Formula  Symmetry  System  Method  Atomic volume [Å3/atom]
MgLa2SnO6  R-3  +2.4% uniaxial strain along [0001]  HSE06  13.0
Lu2In  P63/mmc  -  SevenNet-l3i5 (machine-learned potential)  26.6
KGaSbH  R3m  -  PBEsol  25.0
orthorhombic ZnSrBaAs2  No. 36  -  HSE06  29.0